[harmonic transition-state theory on rev-vdW-DF2] dissociation of adsorbed AlH(CH3)2Cl into adsorbed AlH(CH3)2 and Cl on the Al/Rh-terminated RhAl(110) surface (remark: this method missed its lab check on barriers; a bond is so stretched that an adsorbate may be little more than its pieces; the barrier may be far too high, as the path may not begin at the reactant's lowest pose; only an estimate, as no saddle converged): base-10 logarithm of the forward reaction rate constant in s⁻¹ at 200 °C = 9.6, base-10 logarithm of the forward reaction rate constant in s⁻¹ at 300 °C = 10.1, base-10 logarithm of the forward reaction rate constant in s⁻¹ at 400 °C = 10.4, log10(k_rev/s⁻¹) at 300 °C, per site at unit coverages = 9.4
[harmonic transition-state theory on rev-vdW-DF2] reaction Co(Me-amd)2* → Co(CH3NC(CH3)NCH2)(Me-amd)* + H* on Co/Si-terminated CoSi(100), Me-amd: N,N'-dimethylacetamidinate (remark: this method missed its lab check on barriers; the barrier may be too low, as DFT didn't follow the whole path): base-10 logarithm of the forward reaction rate constant in s⁻¹ at 200 °C = 6.4, base-10 logarithm of the forward reaction rate constant in s⁻¹ at 300 °C = 7.5, base-10 logarithm of the forward reaction rate constant in s⁻¹ at 400 °C = 8.3, log10(k_rev/s⁻¹) at 300 °C, per site at unit coverages = 8.3, log10 of the reactive sticking coefficient at 300 °C = 0.0
[harmonic transition-state theory on rev-vdW-DF2] the reaction CH3CH2CH2* → CH3CHCH2* + H* on Al-terminated Al3Ti(110) (remark: this method missed its lab check on barriers): base-10 logarithm of the forward reaction rate constant in s⁻¹ at 200 °C = 2.8, base-10 logarithm of the forward reaction rate constant in s⁻¹ at 300 °C = 4.5, base-10 logarithm of the forward reaction rate constant in s⁻¹ at 400 °C = 5.8, log10(k_rev/s⁻¹) at 300 °C, per site at unit coverages = 8.8
[harmonic transition-state theory on optB88-vdW//rev-vdW-DF2] the reaction CH3C* → CH2C* + H* on Al/Co-terminated CoAl(110) (remark: the same calculation in rev-vdW-DF2 missed its lab check on barriers): base-10 logarithm of the forward reaction rate constant in s⁻¹ at 200 °C = 5.3, base-10 logarithm of the forward reaction rate constant in s⁻¹ at 300 °C = 6.5, base-10 logarithm of the forward reaction rate constant in s⁻¹ at 400 °C = 7.3, log10(k_rev/s⁻¹) at 300 °C, per site at unit coverages = 4.9
[harmonic transition-state theory on RPBE//rev-vdW-DF2] reaction Cu(dmap)2* → Cu(CH3N(CH3)CH2C(CH3)O)(dmap)* + H* on Al-terminated θ-CuAl2(001) precovered with 15.9 Al per nm², 1.83 nm² cell, dmap: 1-dimethylamino-2-propoxide (remark: an adsorbed state may be short-lived; may be too fast, as any rise to the separated fragments isn't counted): base-10 logarithm of the forward reaction rate constant in s⁻¹ at 200 °C = -1.6, base-10 logarithm of the forward reaction rate constant in s⁻¹ at 300 °C = 1.0, base-10 logarithm of the forward reaction rate constant in s⁻¹ at 400 °C = 2.8
[harmonic transition-state theory on RPBE//rev-vdW-DF2] the reaction CH3OH* + F* → CH3O* + HF* on Mo(111) (remark: a lower minimum lies just before the saddle): log10 k_fwd (s⁻¹ per site, unit coverages) at 200 °C = 5.7, log10 k_fwd (s⁻¹ per site, unit coverages) at 300 °C = 6.9, log10 k_fwd (s⁻¹ per site, unit coverages) at 400 °C = 7.7
[harmonic transition-state theory on r²SCAN+rVV10//rev-vdW-DF2] the reaction Al(acac)(CH3)* → Al(CH3)* + acac* on Ni(111), acac: acetylacetonate (remark: the same calculation in rev-vdW-DF2 missed its lab check on barriers): base-10 logarithm of the forward reaction rate constant in s⁻¹ at 200 °C = 3.5, base-10 logarithm of the forward reaction rate constant in s⁻¹ at 300 °C = 5.2, base-10 logarithm of the forward reaction rate constant in s⁻¹ at 400 °C = 6.4, log10(k_rev/s⁻¹) at 300 °C, per site at unit coverages = 11.6
[harmonic transition-state theory on RPBE//rev-vdW-DF2] surface reaction Al(Me-amd)Cl(ads) → Al(Me-amd)(ads) + Cl(ads) on IrAl(110) with mixed Al/Ir termination, Me-amd: N,N'-dimethylacetamidinate: base-10 logarithm of the forward reaction rate constant in s⁻¹ at 200 °C = 13.0, base-10 logarithm of the forward reaction rate constant in s⁻¹ at 300 °C = 13.1, base-10 logarithm of the forward reaction rate constant in s⁻¹ at 400 °C = 13.1, log10(k_rev/s⁻¹) at 300 °C, per site at unit coverages = 7.2
[harmonic transition-state theory on RPBE//rev-vdW-DF2] reaction Ti(CH3CH(CH3)O)3(NH)* + H* → Ti(CH3CH(CH3)O)2(NH)* + CH3CH(CH3)OH* on N/Ti-terminated TiN(100) (remark: the saddle is only one stage's, and another may be higher; DFT didn't follow the whole path): log10 k_fwd (s⁻¹ per site, unit coverages) at 200 °C = 1.7, log10 k_fwd (s⁻¹ per site, unit coverages) at 300 °C = 3.7, log10 k_fwd (s⁻¹ per site, unit coverages) at 400 °C = 5.2, log10(k_rev/s⁻¹) at 300 °C, per site at unit coverages = 7.6
[harmonic transition-state theory on rev-vdW-DF2] the reaction COH* → OH* + C* on Ru(10-11) (remark: this method missed its lab check on barriers): base-10 logarithm of the forward reaction rate constant in s⁻¹ at 200 °C = 2.2, base-10 logarithm of the forward reaction rate constant in s⁻¹ at 300 °C = 4.0, base-10 logarithm of the forward reaction rate constant in s⁻¹ at 400 °C = 5.3, log10(k_rev/s⁻¹) at 300 °C, per site at unit coverages = -2.5
[harmonic transition-state theory on r²SCAN+rVV10//rev-vdW-DF2] H-elimination step cyclo[CH(O)CHCHCHCHCH]* → cyclo[CCHCH(O)CHCHCH]* + H* on an Ir(211) slab (remark: the same calculation in rev-vdW-DF2 missed its lab check on barriers): base-10 logarithm of the forward reaction rate constant in s⁻¹ at 200 °C = 5.7, base-10 logarithm of the forward reaction rate constant in s⁻¹ at 300 °C = 7.0, base-10 logarithm of the forward reaction rate constant in s⁻¹ at 400 °C = 7.9, log10(k_rev/s⁻¹) at 300 °C, per site at unit coverages = 7.7
[harmonic transition-state theory on optB88-vdW//rev-vdW-DF2] AlH3Cl* + WO2Cl* → WHO2Cl* + AlH2Cl* on W(110) (remark: the same calculation in rev-vdW-DF2 missed its lab check on barriers): log10 k_fwd (s⁻¹ per site, unit coverages) at 200 °C = 7.1, log10 k_fwd (s⁻¹ per site, unit coverages) at 300 °C = 8.0, log10 k_fwd (s⁻¹ per site, unit coverages) at 400 °C = 8.6, log10(k_rev/s⁻¹) at 300 °C, per site at unit coverages = 10.6
[harmonic transition-state theory on rev-vdW-DF2] formation of MoO(NH)Cl3* and HCl* from MoO(HCl)(NH)Cl3* on the Mo/N-terminated (001) facet of β-phase Mo2N (remark: this method missed its lab check on barriers; no saddle, as the path falls straight to the products): base-10 logarithm of the forward reaction rate constant in s⁻¹ at 200 °C = 12.7, base-10 logarithm of the forward reaction rate constant in s⁻¹ at 300 °C = 12.7, base-10 logarithm of the forward reaction rate constant in s⁻¹ at 400 °C = 12.7, log10(k_rev/s⁻¹) at 300 °C, per site at unit coverages = -0.2
[harmonic transition-state theory on r²SCAN+rVV10//rev-vdW-DF2] surface decomposition of C2H6* to C2H5* + H* on the Si termination of TiSi2(111) in the C54 phase (remark: the same calculation in rev-vdW-DF2 missed its lab check on barriers): base-10 logarithm of the forward reaction rate constant in s⁻¹ at 200 °C = -3.0, base-10 logarithm of the forward reaction rate constant in s⁻¹ at 300 °C = -0.6, base-10 logarithm of the forward reaction rate constant in s⁻¹ at 400 °C = 1.1, log10(k_rev/s⁻¹) at 300 °C, per site at unit coverages = 1.1, log10 of the reactive sticking coefficient at 300 °C = -12.7
[harmonic transition-state theory on RPBE//rev-vdW-DF2] the reaction CHC(CF3)O* + O* → CC(CF3)O* + OH* on Rh(211): log10 k_fwd (s⁻¹ per site, unit coverages) at 200 °C = 3.3, log10 k_fwd (s⁻¹ per site, unit coverages) at 300 °C = 5.0, log10 k_fwd (s⁻¹ per site, unit coverages) at 400 °C = 6.1, log10(k_rev/s⁻¹) at 300 °C, per site at unit coverages = 0.3
[harmonic transition-state theory on r²SCAN+rVV10//rev-vdW-DF2] Ta(N(CH3)2)5* → Ta(N(CH3)2)4* + N(CH3)2* on the Al-terminated Al3Ta(110) surface (remark: the same calculation in rev-vdW-DF2 missed its lab check on barriers): base-10 logarithm of the forward reaction rate constant in s⁻¹ at 200 °C = 5.4, base-10 logarithm of the forward reaction rate constant in s⁻¹ at 300 °C = 6.0, base-10 logarithm of the forward reaction rate constant in s⁻¹ at 400 °C = 6.4, log10(k_rev/s⁻¹) at 300 °C, per site at unit coverages = -8.0, log10 of the reactive sticking coefficient at 300 °C = -5.2
[harmonic transition-state theory on rev-vdW-DF2] surface decomposition of SiFI* to SiI* + F* on the Si termination of NiSi2(111) (remark: this method missed its lab check on barriers; only an estimate, as no saddle converged): base-10 logarithm of the forward reaction rate constant in s⁻¹ at 200 °C = 5.9, base-10 logarithm of the forward reaction rate constant in s⁻¹ at 300 °C = 7.1, base-10 logarithm of the forward reaction rate constant in s⁻¹ at 400 °C = 7.9, log10(k_rev/s⁻¹) at 300 °C, per site at unit coverages = 3.8
[harmonic transition-state theory on rev-vdW-DF2] surface decomposition of SiHCH2CHCH2* to SiCH2CHCH2* + H* on the Si termination of CoSi2(111) (remark: this method missed its lab check on barriers): base-10 logarithm of the forward reaction rate constant in s⁻¹ at 200 °C = 4.9, base-10 logarithm of the forward reaction rate constant in s⁻¹ at 300 °C = 6.5, base-10 logarithm of the forward reaction rate constant in s⁻¹ at 400 °C = 7.7, log10(k_rev/s⁻¹) at 300 °C, per site at unit coverages = 4.1
[harmonic transition-state theory on rev-vdW-DF2] the reaction CH3CH2CH2CH3* → CH3CH2CH2CH2* + H* on Si-terminated NbSi2(10-12) (remark: this method missed its lab check on barriers; the surface itself rearranges): base-10 logarithm of the forward reaction rate constant in s⁻¹ at 200 °C = 0.2, base-10 logarithm of the forward reaction rate constant in s⁻¹ at 300 °C = 2.2, base-10 logarithm of the forward reaction rate constant in s⁻¹ at 400 °C = 3.6, log10(k_rev/s⁻¹) at 300 °C, per site at unit coverages = 0.0, log10 of the reactive sticking coefficient at 300 °C = -10.0
[harmonic transition-state theory on rev-vdW-DF2] dissociation of adsorbed MoOCl4 into MoCl4* and O* on Si-terminated t-MoSi2(112) (tetragonal) (remark: this method missed its lab check on barriers; the surface itself rearranges; an earlier saddle may be higher; it probably has a faster way to split; only an estimate, as no saddle converged; further bonds break past the saddle): base-10 logarithm of the forward reaction rate constant in s⁻¹ at 200 °C = 9.7, base-10 logarithm of the forward reaction rate constant in s⁻¹ at 300 °C = 10.2, base-10 logarithm of the forward reaction rate constant in s⁻¹ at 400 °C = 10.5, log10(k_rev/s⁻¹) at 300 °C, per site at unit coverages = 7.1, log10 of the reactive sticking coefficient at 300 °C = 0.0
[harmonic transition-state theory on r²SCAN+rVV10//rev-vdW-DF2] CH3CCH3* dissociation to CH3CCH2* + H* on the (110) face of the γ phase of TiAl, Al-terminated (remark: the same calculation in rev-vdW-DF2 missed its lab check on barriers; the slab's lower magnetic state isn't used): base-10 logarithm of the forward reaction rate constant in s⁻¹ at 200 °C = 5.6, base-10 logarithm of the forward reaction rate constant in s⁻¹ at 300 °C = 7.0, base-10 logarithm of the forward reaction rate constant in s⁻¹ at 400 °C = 7.9, log10(k_rev/s⁻¹) at 300 °C, per site at unit coverages = 0.6
[harmonic transition-state theory on RPBE//rev-vdW-DF2] Mo(N(CH3)2)3* → Mo(N(CH3)2)2* + N(CH3)2* on the Si-terminated Mo3Si(110) surface: base-10 logarithm of the forward reaction rate constant in s⁻¹ at 200 °C = 10.1, base-10 logarithm of the forward reaction rate constant in s⁻¹ at 300 °C = 10.7, base-10 logarithm of the forward reaction rate constant in s⁻¹ at 400 °C = 11.1, log10(k_rev/s⁻¹) at 300 °C, per site at unit coverages = 7.0
[harmonic transition-state theory on RPBE//rev-vdW-DF2] dissociation of BN(C(CH3)(NCH3))(CH3)* into Me-amd* and B* on the Cu(111) surface, Me-amd: N,N'-dimethylacetamidinate: base-10 logarithm of the forward reaction rate constant in s⁻¹ at 200 °C = -13.1, base-10 logarithm of the forward reaction rate constant in s⁻¹ at 300 °C = -8.6, base-10 logarithm of the forward reaction rate constant in s⁻¹ at 400 °C = -5.5, log10(k_rev/s⁻¹) at 300 °C, per site at unit coverages = 9.7
[harmonic transition-state theory on r²SCAN+rVV10//rev-vdW-DF2] reaction Ni(CH2CHCH2)(Cp)* → Ni(CH2CHCH2)* + (Cp)* on Ni/Si-terminated NiSi(111) precovered with 13.0 Si per nm², slab area 1.16 × 10⁻¹⁴ cm² per cell (remark: the same calculation in rev-vdW-DF2 missed its lab check on clean surfaces' barriers; DFT didn't follow the whole path): base-10 logarithm of the forward reaction rate constant in s⁻¹ at 200 °C = 4.1, base-10 logarithm of the forward reaction rate constant in s⁻¹ at 300 °C = 5.8, base-10 logarithm of the forward reaction rate constant in s⁻¹ at 400 °C = 7.0, log10(k_rev/s⁻¹) at 300 °C, per site at unit coverages = -12.3, log10 of the reactive sticking coefficient at 300 °C = -7.5